Task: estimate the r2SCAN+U result for Na$_{3}$Mn$_{2}$SbO$_{6}$ (C2/m) (at 600 K).
Answer: κ$_{L}$ along a 3.1 W/(m·K), κ$_{L}$ along b 3.0 W/(m·K) and κ$_{lat}$ (c axis) 2.3 W/(m·K)